First-principles data

Within sX-LDA, CdSiBi2 in I-42d is found to have a theoretical VBM–CBM gap of 0.0 eV.
Ge6S5Se in P-3m1 was studied in r2SCAN+SOC, where its volume per atom equals 20 Å3/atom.
Na3IF2 in P-3m1 was studied in SOGGA11, where its formation enthalpy equals -1.9 eV per atom.
Within r2SCAN+D3(BJ), chalcopyrite CuBSe2 (+1.5% equibiaxial strain in (001)) is found to have a static k value of 10.
AuNb3Ta in Cmmm was studied in DFT (LDA) (remark: doubtful: it includes the strain energy of another functional's geometry), where its formation enthalpy equals -0.1 eV per atom.
Within r2SCAN+SOC, SnLa4Se3 in I4/mmm (uniaxial strain ε = -0.8% along [100]) is found to have a near-Fermi-level density of states (DOS, window half-width ≈ 0.2 eV) of 0.435 states/eV per atom.
InNiRuSc in F-43m was studied in optPBE-vdW, where its volume per atom equals 16 Å3/atom.
Zn3Hg2S2Te3 in Imm2 (uniaxial strain ε = +1% along [100]) was studied in DFT-r2SCAN, where its volume per atom equals 27 Å3/atom.